elpasolite AlNaRb$_2$F$_6$
functional: r2SCAN shifted to the HSE06 gap
refractive index at long wavelengths: 1.42
electronic permittivity: 2.03
refractive index at 589 nm: 1.43
Abbe number: 120
onset of direct absorption at 1 per μm: 9.82 eV
calculated onset above band gap: 0.36 eV

rhombohedral Tm$_6$ReO$_{12}$ (thulium rhenium oxide) in R$\bar{3}$
functional: r2SCAN shifted to the HSE06 gap
refractive index at long wavelengths: 2.07
electronic permittivity: 4.30
refractive index at 589 nm: 2.07
birefringence at long wavelengths: 0.047
birefringence at 589 nm: 0.003
onset of direct absorption at 1 per μm: 1.79 eV

monoclinic AcCoPaO$_5$ (actinium cobalt protactinium oxide) in C2/c
functional: r2SCAN+U shifted to the HSE06 gap
refractive index at long wavelengths: 1.97
electronic permittivity: 3.88
refractive index at 589 nm: 2.01
birefringence at long wavelengths: 0.088
birefringence at 589 nm: 0.094
Abbe number: 35

NaInThCl6 in P-31c
functional: r2SCAN+rVV10 shifted to the HSE06 gap
refractive index at long wavelengths: 1.77
electronic permittivity: 3.13
refractive index at 589 nm: 1.81
birefringence at long wavelengths: 0.007
birefringence at 589 nm: 0.005
Abbe number: 26

RbKBi2S4 in C2
functional: r2SCAN shifted to the HSE06 gap + spin-orbit coupling
refractive index at long wavelengths: 2.47
electronic permittivity: 6.12
refractive index at 589 nm: 2.87
birefringence at long wavelengths: 0.482
birefringence at 589 nm: 0.801
onset of direct absorption at 1 per μm: 2.17 eV

triclinic FrCoS$_2$O$_8$ in P$\bar{1}$
functional: r2SCAN+U shifted to the HSE06 gap
refractive index at long wavelengths: 1.77
electronic permittivity: 3.15
refractive index at 589 nm: 1.89
birefringence at long wavelengths: 0.193
birefringence at 589 nm: 0.319
onset of direct absorption at 1 per μm: 2.73 eV

triclinic CsCuS$_4$ (cesium copper sulfide) in P$\bar{1}$
functional: r2SCAN+rVV10 shifted to the HSE06 gap
refractive index at long wavelengths: 2.24
electronic permittivity: 5.02
refractive index at 589 nm: 2.45
birefringence at long wavelengths: 0.381
birefringence at 589 nm: 0.564
onset of direct absorption at 1 per μm: 2.33 eV

Cs₂MnH₆ in P6₃mc
functional: r2SCAN shifted to the HSE06 gap
refractive index at long wavelengths: 1.75
electronic permittivity: 3.07
refractive index at 589 nm: 1.81
birefringence at long wavelengths: 0.021
birefringence at 589 nm: 0.025
Abbe number: 19

tetragonal Ra$_3$Fe$_2$O$_6$ (radium iron oxide) in I4/mmm
functional: r2SCAN+U shifted to the HSE06 gap
refractive index at long wavelengths: 2.09
electronic permittivity: 4.38
refractive index at 589 nm: 2.17
birefringence at long wavelengths: 0.044
birefringence at 589 nm: 0.063
Abbe number: 17

monoclinic Rb$_3$Fr$_2$AtO$_6$ in C2/m
functional: r2SCAN shifted to the HSE06 gap
refractive index at long wavelengths: 1.84
electronic permittivity: 3.38
refractive index at 589 nm: 1.90
birefringence at long wavelengths: 0.031
birefringence at 589 nm: 0.049
onset of direct absorption at 1 per μm: 2.96 eV

monoclinic CH$_7$N$_9$ in P2$_1$/c
functional: r2SCAN+rVV10 shifted to the HSE06 gap
refractive index at long wavelengths: 1.63
electronic permittivity: 2.65
refractive index at 589 nm: 1.64
birefringence at long wavelengths: 0.272
birefringence at 589 nm: 0.284
Abbe number: 51

cubic Ra$_2$YRuO$_6$ (radium yttrium ruthenium oxide) in Fm$\bar{3}$m
functional: r2SCAN shifted to the HSE06 gap
refractive index at long wavelengths: 2.28
electronic permittivity: 5.18
refractive index at 589 nm: 2.43
onset of direct absorption at 1 per μm: 2.82 eV
calculated onset above band gap: 0.58 eV
onset of direct absorption at 10 per μm: 2.93 eV

hexagonal ErZn$_3$P$_3$ (erbium zinc phosphide) in P6$_3$/mmc
functional: r2SCAN shifted to the HSE06 gap
refractive index at long wavelengths: 3.29
electronic permittivity: 10.8
refractive index at 589 nm: 3.97
birefringence at long wavelengths: 0.034
birefringence at 589 nm: 0.028
onset of direct absorption at 1 per μm: 2.15 eV

monoclinic Ba$_2$LaAg$_5$O$_6$ (barium lanthanum silver oxide) in C2/m
functional: r2SCAN shifted to the HSE06 gap
refractive index at long wavelengths: 2.36
electronic permittivity: 5.55
refractive index at 589 nm: 2.59
birefringence at long wavelengths: 0.204
birefringence at 589 nm: 0.391
onset of direct absorption at 1 per μm: 2.46 eV

orthorhombic MnSnO$_4$ (manganese tin oxide) in Cmmm
functional: r2SCAN+U shifted to the HSE06 gap
refractive index at long wavelengths: 2.34
electronic permittivity: 5.47
refractive index at 589 nm: 2.47
birefringence at long wavelengths: 0.260
birefringence at 589 nm: 0.307
onset of direct absorption at 1 per μm: 3.19 eV

monoclinic Tl$_3$CrF$_6$ (thallium chromium fluoride) in P2$_1$/c
functional: r2SCAN+U shifted to the HSE06 gap
refractive index at long wavelengths: 1.81
electronic permittivity: 3.28
refractive index at 589 nm: 1.85
birefringence at long wavelengths: 0.042
birefringence at 589 nm: 0.049
Abbe number: 31

rhombohedral GdInTe$_2$ (gadolinium indium telluride) in R$\bar{3}$m
functional: r2SCAN+rVV10 shifted to the HSE06 gap
refractive index at long wavelengths: 3.35
electronic permittivity: 11.2
refractive index at 589 nm: 3.98
birefringence at long wavelengths: 0.194
birefringence at 589 nm: 0.216
onset of direct absorption at 1 per μm: 1.24 eV

Li2CaPbCl6 in R3
functional: r2SCAN shifted to the HSE06 gap + spin-orbit coupling
refractive index at long wavelengths: 1.84
electronic permittivity: 3.39
refractive index at 589 nm: 1.89
birefringence at long wavelengths: 0.028
birefringence at 589 nm: 0.032
Abbe number: 25

orthorhombic Li$_8$As$_2$Po in Immm
functional: r2SCAN shifted to the HSE06 gap
refractive index at long wavelengths: 2.67
electronic permittivity: 7.14
refractive index at 589 nm: 2.97
birefringence at long wavelengths: 0.100
birefringence at 589 nm: 0.178
onset of direct absorption at 1 per μm: 2.53 eV

trigonal Ba$_3$Fe$_2$ZrO$_8$ (barium iron zirconium oxide) in P$\bar{3}$m1
functional: r2SCAN+U shifted to the HSE06 gap
refractive index at long wavelengths: 1.98
electronic permittivity: 3.92
refractive index at 589 nm: 2.03
birefringence at long wavelengths: 0.130
birefringence at 589 nm: 0.145
Abbe number: 26

monoclinic Fr$_5$ReO$_6$ (francium rhenium oxide) in C2/m
functional: r2SCAN shifted to the HSE06 gap
refractive index at long wavelengths: 2.07
electronic permittivity: 4.27
refractive index at 589 nm: 2.16
birefringence at long wavelengths: 0.044
birefringence at 589 nm: 0.057
Abbe number: 14

orthorhombic Gd$_3$VO$_7$ (gadolinium vanadium oxide) in C222$_1$
functional: r2SCAN shifted to the HSE06 gap
refractive index at long wavelengths: 2.26
electronic permittivity: 5.11
refractive index at 589 nm: 2.39
birefringence at long wavelengths: 0.056
birefringence at 589 nm: 0.072
Abbe number: 11

C30H22Fe2N4O4 in P-1
functional: r2SCAN+rVV10 shifted to the HSE06 gap
refractive index at long wavelengths: 1.79
electronic permittivity: 3.22
refractive index at 589 nm: 1.83
birefringence at long wavelengths: 0.248
birefringence at 589 nm: 0.268
Abbe number: 33

monoclinic Ba$_6$Y$_2$Al$_4$O$_{15}$ (barium yttrium aluminum oxide) in P2/c
functional: r2SCAN shifted to the HSE06 gap
refractive index at long wavelengths: 1.83
electronic permittivity: 3.35
refractive index at 589 nm: 1.86
birefringence at long wavelengths: 0.020
birefringence at 589 nm: 0.021
Abbe number: 46